{"compound": "interstitial hydrogen segregated at the NiSi(212)/Si(001) interface", "system": "incorporated dose: 0.56x10^14 at/cm2", "method": "r2SCAN", "remark": "a nearly equal site gives another shift; the contact is strongly strained; an idealized interface; this method failed its lab check", "dopant segregation energy (interface minus Si bulk) [eV]": -1.33, "segregation energy from bulk NiSi [eV]": -0.71}
{"compound": "Fe as an interstitial at the interface of SiO2 on 4H-SiC(0001)", "system": "1.74×10¹⁴ per cm²", "method": "r2SCAN", "remark": "an idealized interface; this method failed its lab check", "segregation energy from bulk 4H-SiC [eV]": -2.28}
{"compound": "nitrogen occupying germanium or silicon sites at the interface of silicon grown on (001)-oriented Si0.75Ge0.25", "system": "incorporated dose: 1.66x10^14 at/cm2", "method": "r2SCAN", "remark": "another sort of site lies lower; the alloy is an ordered stand-in; a nearly equal site gives another shift", "segregation energy from bulk Si0.75Ge0.25 [eV]": -0.01, "dopant segregation energy (interface minus Si bulk) [eV]": -0.12, "dopant energy in bulk Si relative to bulk Si0.75Ge0.25 [eV]": 0.11, "shift of ΔEv and ΔEc (Si − Si0.75Ge0.25) [eV]": -0.05}
{"compound": "aluminum replacing silicon at the interface between Sc3Si5(11-20) and Si(001)", "system": "incorporated dose: 1.12x10^14 at/cm2", "method": "HSE06", "remark": "a nearly equal site gives another shift; the reference site may not be converged; an idealized interface; the same calculation in r2SCAN failed its lab check", "dopant segregation energy (interface minus Si bulk) [eV]": -1.25, "segregation energy from bulk Sc3Si5 [eV]": 0.17, "ΔE for impurity transfer (bulk Si → bulk Sc3Si5) [eV]": -1.42}
{"compound": "Bi substituting for Si at the interface between GaP and the Si(001) substrate", "system": "incorporated dose: 0.84x10^14 at/cm2", "method": "r2SCAN", "dopant segregation energy (interface minus Si bulk) [eV]": 0.04}
{"compound": "Si-site B at the interface of TiSi2(311) (C54 structure) with silicon (111)", "system": "incorporated dose: 1.3x10^14 at/cm2", "method": "HSE06", "remark": "another sort of site lies lower; a nearly equal site gives another shift; the contact is strongly strained; the reference site may not be converged; a lone dopant may differ; an idealized interface; the same calculation in r2SCAN failed its lab check", "dopant segregation energy (interface minus Si bulk) [eV]": -0.94, "E_seg (bulk C54-TiSi2 → interface) [eV]": -1.90, "solution energy difference of the dopant, C54-TiSi2 minus Si [eV]": 0.96}
{"compound": "Te_Si at the C49-TiSi2(010)/Si(001) interface", "system": "incorporated dose: 1.69x10^14 at/cm2", "method": "r2SCAN", "remark": "the contact is strongly strained; a lone dopant may differ; an idealized interface; this method failed its lab check", "dopant segregation energy (interface minus Si bulk) [eV]": -2.59}
{"compound": "interstitial Cl at the C49-TiSi2(021)/Si(110) interface", "system": "incorporated dose: 1.19x10^14 at/cm2", "method": "r2SCAN", "remark": "another sort of site lies lower; the contact is strongly strained; an idealized interface; this method failed its lab check", "dopant segregation energy (interface minus Si bulk) [eV]": -3.76, "ΔE_seg from C49-TiSi2 [eV]": -5.98, "ΔE_partition (Si → C49-TiSi2) [eV]": 2.22}